{"formula": "trigonal Ga5AlAs6", "sg": "P3m1, no. 156", "case": "V_{As} (q = 0) center (site 3 of 6), 48-atom cell, chemical potentials of the pure elements", "xc": "PET-OMat-S+D3(BJ) (machine-learned potential)", "defect formation enthalpy ΔHf [eV]": 2.9}
{"formula": "monoclinic Nb4CN3", "sg": "Cm, no. 8", "case": "V_{Nb} (q = 0) center (next to 1 C and 5 N), 24-atom cell, chemical potentials of the pure elements", "xc": "DFT (PBE)", "defect formation enthalpy ΔHf [eV]": 3.4}